According to ωB97M-V//ωB97X-D3(BJ), gaseous AlClI (name: chloroiodoaluminium) has an Al 3s contribution to the orbital from which the electron is removed in vertical ionisation of 41 %, an I 5p contribution to the orbital from which the electron is removed in vertical ionisation of 22 %, an Al 3p contribution to the orbital from which the electron is removed in vertical ionisation of 20 %, a Cl 3p contribution to the orbital from which the electron is removed in vertical ionisation of 11 %, a fraction of the vertically ionized orbital outside the occupied free-atom shells of 6 % and a root-mean-square radius of the orbital emptied on vertical ionisation of 2.0 Å. According to ωB97M-V//ωB97X-D3(BJ), gaseous AlCl2(PH3) (name: dichloro(phosphine)aluminium) has an Al 3s contribution to the orbital from which the electron is removed in vertical ionisation of 38 %, an Al 3p contribution to the orbital from which the electron is removed in vertical ionisation of 27 %, a Cl 3p contribution to the orbital from which the electron is removed in vertical ionisation of 18 %, a fraction of the vertically ionized orbital outside the occupied free-atom shells of 7 % and a root-mean-square radius of the orbital emptied on vertical ionisation of 2.0 Å.